First-principles data

When the gas-phase dissociation ZrEtCl3 → ZrEtCl2 + Cl is calculated with ωB97M-V//ωB97X-D3(BJ) (remark: not checked against measurements), the bond dissociation energy at 0 K is 5.07 eV.

We ran B2GP-PLYP-D3(BJ)//ωB97X-D3(BJ) on the gas-phase dissociation ZnEt2(NCMe) → ZnEt2 + MeCN (NCMe: acetonitrile) (remark: not checked against measurements) and found that its bond dissociation energy at 0 K is 0.23 eV.

We ran r2SCAN-D4//ωB97X-D3(BJ) on the gas-phase dissociation BMe2(NEtMe) → BMe(NEtMe) + CH3 (remark: not checked against measurements) and found that its bond dissociation energy at 0 K is 3.97 eV.

We ran r2SCAN-D4//ωB97X-D3(BJ) on Co(PF3)2(g) dissociating to Co(PF3)(g) and PF3(g) (remark: not checked against measurements; the double hybrid and the other functionals disagree) and found that its bond dissociation energy at 0 K is 1.68 eV.

We ran PBE0-D3(BJ)//ωB97X-D3(BJ) on the dissociation of GaH3(OH2) into GaH2(OH2) and H in the gas phase (remark: not checked against measurements) and found that its bond dissociation energy at 0 K is 3.36 eV.

When the gas-phase dissociation 1,3-C4F6 → CF2CFCCF2 + F (parent molecule: hexafluoro-1,3-butadiene) is calculated with r2SCAN-D4//ωB97X-D3(BJ) (remark: not checked against measurements), the bond dissociation energy at 0 K is 4.37 eV.

We ran PBE0-D3(BJ)//ωB97X-D3(BJ) on the gas-phase dissociation CF3NF2 → CF3 + NF2 (parent molecule: pentafluoromethylamine) (remark: not checked against measurements) and found that its bond dissociation energy at 0 K is 2.46 eV.

When the dissociation of ZrCl2I into ZrClI and Cl in the gas phase is calculated with B2GP-PLYP-D3(BJ)//ωB97X-D3(BJ) (remark: not checked against measurements), the bond dissociation energy at 0 K is 5.26 eV.

We ran ωB97M-V//ωB97X-D3(BJ) on CF3OCHF2(g) dissociating to CHF2O(g) and CF3(g) (parent molecule: difluoromethyl trifluoromethyl ether) (remark: not checked against measurements) and found that its bond dissociation energy at 0 K is 4.47 eV.

We ran PBE0-D3(BJ)//ωB97X-D3(BJ) on the dissociation of AsO(OH)2 into As(OH)2 and O in the gas phase (remark: not checked against measurements) and found that its bond dissociation energy at 0 K is 3.56 eV.

When the dissociation of TaF4Cl into TaF3Cl and F in the gas phase is calculated with B2GP-PLYP-D3(BJ)//ωB97X-D3(BJ) (remark: not checked against measurements), the bond dissociation energy at 0 K is 5.92 eV.

When the dissociation of GaHI into GaI and H in the gas phase is calculated with r2SCAN-D4//ωB97X-D3(BJ) (remark: not checked against measurements), the bond dissociation energy at 0 K is 1.21 eV.